Task: estimate the PBEsol ΔSCF on r²SCAN+rVV10 geometries result for a C atom (bonded to H, O and 2 C; one of 4 alike) of intact adsorbed Hf(OiPr)4 on α-cristobalite SiO2(101) surface with 4.9 single silanol groups per nm² (adsorbate coverage of 0.61 per nm²) (remark: not checked against measurements; at best metastable, as a reacted form is lower).
Answer: core-level C 1s binding-energy shift (relative to C bonded to H, O and 2 C in gaseous Hf(OiPr)4) -0.17 eV

Task: estimate the PBEsol ΔSCF on r²SCAN+rVV10 geometries result for a C atom (bonded to O and Ru) of intact adsorbed tricarbonyl(1,3-cyclohexadiene)ruthenium on 0.5 ML O(3-fold hollow)/Mo(110)-(2×1) (adsorbate coverage of 0.89 per nm²) (remark: not checked against measurements; at best metastable, as a reacted form is lower).
Answer: core-level C 1s binding-energy shift (relative to C bonded to O and Ru in gaseous Ru(chd)(CO)3, after adding the adsorbate-free surface's work function) -1.44 eV

Task: estimate the PBEsol ΔSCF on r²SCAN+rVV10 geometries result for a C atom (in C3H5O; bonded to O and C, and to O of the surface) of reacted EtCOOH (split into C3H5O (on Ir and O) and OH (on Ir)) on Ir(111) with a quarter monolayer of O adsorbed at fcc hollows in a (2×2) pattern (adsorbate coverage of 0.98 per nm²) (remark: not checked against measurements; other products may be lower).
Answer: binding-energy shift of the C 1s photoelectron peak, vacuum-referenced by adding the adsorbate-free surface's work function, relative to C attached to 2 O and one C in gas-phase propanoic acid -2.24 eV

Q: What does RPBE ΔSCF on r²SCAN+rVV10 geometries give for a C atom (in C8H10O2Ru; bonded to 3 C and Ru; one of 2 alike) of the adsorbed product of the step Ru(dmbd)(CO)3 → Ru(dmbd)(CO)2* + CO* (dmbd = 2,3-dimethylbutadiene) on Ru(0001) with one hcp-bound O atom per four top-layer Ru atoms (2×2 periodicity) (adsorbate coverage of 0.99 per nm²) (remark: not checked against measurements; the product may have lower forms)?
A: The core-level C 1s binding-energy shift (relative to C bonded to 3 C and Ru in gaseous Ru(dmbd)(CO)3, after adding the adsorbate-free surface's work function) is -1.39 eV.

Q: What does r²SCAN ΔSCF on r²SCAN+rVV10 geometries give for a C atom (in CH5AlN; bonded to 3 H and Al) of the adsorbed product of the step N-AlMe2* + NH3 → N-AlMe(NH2)* + CH4 (earlier: AlMe3 monomer binds at N-H and loses Me as CH4) on AlN(10-10) surface with every topmost Al capped by one NH2 and every topmost N by one H (adsorbate coverage of 1.08 per nm²) (remark: not checked against measurements; the product may have lower forms)?
A: The C 1s CLS (reference: C bonded to 3 H and Al in TMAl gas) is -1.60 eV, the C 1s core-electron binding-energy shift excluding final-state relaxation, relative to C coordinated by 3 H and Al in gas-phase AlMe₃ is -0.33 eV and the final-state (screening) part of the C 1s shift (relative to C bonded to 3 H and Al in gaseous AlMe3) is -1.27 eV.

Q: What does PBEsol ΔSCF on HSE06 geometries give for a C atom (bonded to 1 H at 1.09 Å and 3 Si at 2.00 to 2.02 Å; 3.0 Å from the defect's centre; 0.5 Å into the amorphous SiO2 from the interface at the Si face (0001) of 4H-SiC) at an O vacancy (charge 0; 2.0 Å into the amorphous SiO2 from the interface at the Si face (0001) of 4H-SiC) in a stack of nitrided SiO2 film on the polar 4H-SiC surfaces (remark: atoms' shifts narrowly missed their lab check; one small model of the interface; includes this model's interface dipole)?
A: The C 1s core-level shift relative to the mean binding energy inside defect-free 4H-SiC is 0.51 eV, the initial-state (IS) core-level shift ΔEIS of C 1s, with the mean binding energy inside defect-free 4H-SiC taken as zero is 0.74 eV and the C 1s binding energy shift due to final-state effects, relative to the average inside the 4H-SiC with the defect absent is -0.23 eV.

Q: What does HSE06 ΔSCF on r²SCAN+rVV10 geometries give for a C atom (in C6H19AlN3; bonded to 3 H and N; C-N 1.48 Å; one of 2 alike) of reacted Al(NMe2)3 (turned into C6H19AlN3 (with H from the slab, on Si)) on H-terminated Si(100)-(2×1) (one H per dimer atom) (adsorbate coverage of 0.85 per nm²) (remark: not checked against measurements; other products may be lower)?
A: The C 1s core-level shift vs. C bonded to 3 H and N in gaseous tris(dimethylamido)aluminum is -0.09 eV.

Task: estimate the r²SCAN ΔSCF on r²SCAN+rVV10 geometries result for a C atom (in C3H9Si; bonded to 3 H and Si; one of 3 alike) of the adsorbed product of the step SiMe3(NMe2) → SiMe3* + NMe2* on bare alpha-Al2O3 (0001) (adsorbate coverage of 0.73 per nm²) (remark: not checked against measurements; the product may have lower forms).
Answer: ΔBE(C 1s) vs. C bonded to 3 H and 1 Si in Me3SiNMe2(g) -1.53 eV, initial-state C 1s CLS (ref.: C bonded to 3 H and Si in gas-phase DMATMS) -0.53 eV and C 1s binding energy shift due to final-state screening (reference: carbon attached to 3 H and one Si in an isolated SiMe3(NMe2) molecule) -1.00 eV

Task: estimate the HSE06 ΔSCF on r²SCAN+rVV10 geometries result for a C atom (in C7H12HfNO; bonded to H, 2 C and Hf; one of 5 alike) of the adsorbed product of the step O-Hf(C5H5)(NMe2)2* + H2O → O-Hf(C5H5)(NMe2)(OH)* + HNMe2 (earlier: HfCp(NMe2)3 binds at O-H and loses NMe2 as HNMe2) on hydroxylated m-HfO2(-111) with terminal and bridging OH coverages of 2.3 and 2.3 nm⁻² (adsorbate coverage of 0.76 per nm²) (remark: not checked against measurements; the product may have lower forms).
Answer: C 1s core-level shift (CLS) referenced to the C atom with H, 2 C and Hf neighbors in an isolated HfCp(NMe2)3 molecule 0.00 eV

Task: estimate the PBEsol ΔSCF on r²SCAN+rVV10 geometries result for a C atom (bonded to 3 H and B, and to Ru of the surface; one of 2 alike) of intact adsorbed BMe3 on bare RuAl(110) (coverage 1.00 per nm²) (remark: not checked against measurements).
Answer: core-level C 1s binding-energy shift (relative to C bonded to 3 H and B in gaseous BMe3, after adding the adsorbate-free surface's work function) -1.43 eV

Task: estimate the r²SCAN ΔSCF on r²SCAN+rVV10 geometries result for a C atom (in C8H10O2Ru; bonded to 2 H, C and Ru; one of 2 alike) of the adsorbed product of the step Ru(dmbd)(CO)3 → Ru(dmbd)(CO)2* + CO* (dmbd = 2,3-dimethylbutadiene) on bare Ta(110) surface (adsorbate coverage of 0.81 per nm²) (remark: not checked against measurements; the product may have lower forms).
Answer: core-level C 1s binding-energy shift (relative to C bonded to 2 H, C and Ru in gaseous Ru(dmbd)(CO)3, after adding the adsorbate-free surface's work function) -1.33 eV, initial-state part of the C 1s shift (relative to C bonded to 2 H, C and Ru in gaseous Ru(dmbd)(CO)3, after adding the adsorbate-free surface's work function) 0.83 eV and final-state (screening) part of the C 1s shift (relative to C bonded to 2 H, C and Ru in gaseous Ru(dmbd)(CO)3, after adding the adsorbate-free surface's work function) -2.16 eV

Q: What does PBEsol ΔSCF on r²SCAN+rVV10 geometries give for a C atom (bonded to 3 H and Si; one of 3 alike) of intact adsorbed SiMe3Cl on InGaZnO4 (amorphous, bare surface) (adsorbate coverage of 0.86 per nm²) (remark: not checked against measurements; one small patch, and a learned potential made the glass; at best metastable, as a reacted form is lower)?
A: The core-level shift (CLS) of C 1s relative to the C atom with 3 H and one Si as nearest neighbors in the free Me3SiCl molecule is -0.04 eV.

Task: estimate the PBEsol ΔSCF on r²SCAN+rVV10 geometries result for a C atom (bonded to 3 H and O) of intact adsorbed MeOH on bare NiAl(110) (coverage 1.08 per nm²) (remark: not checked against measurements).
Answer: core-level C 1s binding-energy shift (relative to C bonded to 3 H and O in gaseous MeOH, after adding the adsorbate-free surface's work function) -0.94 eV

Task: estimate the RPBE ΔSCF on r²SCAN+rVV10 geometries result for a C atom (bonded to 3 H and In; one of 3 alike) of intact adsorbed InMe3 on bare Cu(111) surface (adsorbate coverage of 1.14 per nm²) (remark: not checked against measurements; at best metastable, as a reacted form is lower).
Answer: C 1s core-electron binding energy shift (ΔCEBE) from C attached to 3 H and one In in gaseous Me3In, with the substrate's pre-adsorption work function φ added -2.04 eV

Q: What does r²SCAN ΔSCF on r²SCAN+rVV10 geometries give for a C atom (bonded to 3 F and C; one of 2 alike) of intact adsorbed hexafluoroacetylacetone (enol) on adsorbate-free cubic-phase TaN(100) with structural distortion (adsorbate coverage of 0.65 per nm²) (remark: not checked against measurements; the thin slab distorts; the surface is metastable, as it has a lower form; the slab is probably too thin, so it may be 0.4 eV off)?
A: The core-level C 1s binding-energy shift (relative to C bonded to 3 F and C in gaseous Hhfac, 1.34, 1.34, 1.34 and 1.52 Å from its heavy neighbours, after adding the adsorbate-free surface's work function) is -3.48 eV, the initial-state part of the C 1s shift (relative to C bonded to 3 F and C in gaseous Hhfac, 1.34, 1.34, 1.34 and 1.52 Å from its heavy neighbours, after adding the adsorbate-free surface's work function) is -1.30 eV and the final-state (screening) part of the C 1s shift (relative to C bonded to 3 F and C in gaseous Hhfac, 1.34, 1.34, 1.34 and 1.52 Å from its heavy neighbours, after adding the adsorbate-free surface's work function) is -2.18 eV.